Calculated properties

* Al₂Hg₃Se₆ (space group #146): r2SCAN+rVV10 average Bader volume of Hg 25.5 Å3, average Bader volume of Al 6.7 Å3, average Bader volume of Se 34.8 Å3
* Bi₂Sc₂Ca₂P (space group #139): r2SCAN+rVV10 average Bader volume of Ca 16.5 Å3, average Bader volume of Sc 12.4 Å3, average Bader volume of Bi 54.7 Å3, average Bader volume of P 28.2 Å3